Simulation summary

Task: estimate the PBEsol result for Sc₃AuIn₂ (P4/mmm).
Answer: mean density of states in a window of roughly ±0.2 eV centred on EF 0.918 states/eV per atom

Task: estimate the LDA result for Ga₂B₂N₃As (P3m1) (at 2 GPa).
Answer: mean density of states in a window of roughly ±0.2 eV centred on EF 0.197 states/eV per atom

Task: estimate the LDA result for YRu₃B₂ (P6/mmm) (on the lattice of URu3B2).
Answer: mean density of states in a window of roughly ±0.2 eV centred on EF 0.601 states/eV per atom

Task: estimate the r2SCAN result for Ti₃Co₇ (C2/m).
Answer: mean density of states in a window of roughly ±0.2 eV centred on EF 0.886 states/eV per atom

Q: What does v2-sregTM give for Mo7RhNi2 (P3m1)?
A: The mean density of states in a window of roughly ±0.2 eV centred on EF is 1.011 states/eV per atom.

Task: estimate the MS-PBEl result for Sn₃Be₂Se₃Te₂ (R3m) (at 4 GPa).
Answer: mean density of states in a window of roughly ±0.2 eV centred on EF 0.239 states/eV per atom

Task: estimate the r²SCAN+rVV10 result for HfZrSTeSe₂ (Pm) (-2.25% biaxial strain in the (100) plane).
Answer: mean density of states in a window of roughly ±0.2 eV centred on EF 0.102 states/eV per atom

Q: What does r2SCAN give for NiAg3 (P63/mmc)?
A: The mean density of states in a window of roughly ±0.2 eV centred on EF is 0.473 states/eV per atom.